Computed values

missing O atom with added H near the Al2O3-on-As-terminated-GaAs(001) interface, 1.8 Å deep in a-Al2O3 from interface 1 (top As-terminated (001) surface of GaAs) | r2SCAN (remark: one site in one model; this method missed its lab check) | aluminum-hydrogen bond length, charge state -1: 1.670 angstrom | aluminum–hydrogen harmonic stretching wavenumber, charge state -1: 1571 cm-1 | Al-H stretch wavenumber with anharmonic correction, charge -1: 1523 cm-1 | harmonic Al-D stretch wavenumber at charge state -1: 1131 cm-1 | Al-D local vibrational mode (LVM) frequency with anharmonic correction, charge state -1: 1106 cm-1